Calculated properties

rVV10 predicts that Au$_2$Se$_3$Si (Cmc2$_1$) (remark: doubtful: it relaxed to a cell whose proportions differ from the given one's by over 8%; without LO-TO splitting) has an ω$_{max}$(Γ) of 404 cm⁻¹.
PBEsol predicts that Rb2K3AgO2Te (Pmm2) (remark: without LO-TO splitting) has an ω$_{max}$(Γ) of 538 cm⁻¹.
r²SCAN gives CuLiSc$_2$Se$_4$ (I$\bar{4}$2m) (remark: without LO-TO splitting) an ω$_{max}$(Γ) of 316 cm⁻¹.
HSE06 predicts that Li2BaCaAs2 (P-3m1) (on the lattice of Li2BaCaP2) (remark: without LO-TO splitting) has an ω$_{max}$(Γ) of 432 cm⁻¹.